We ran r²SCAN on AgK<sub>2</sub>P<sub>4</sub>O<sub>12</sub> [Cc] and found that its volume is 14 Å³/atom.
When AlRu<sub>4</sub>Zr<sub>3</sub> [Pmmm] is calculated with r²SCAN, the mean Bader charge (Zr) is 1.57 e, the mean Bader charge (Ru) is -1.57 e and the mean Bader charge (Al) is 1.54 e.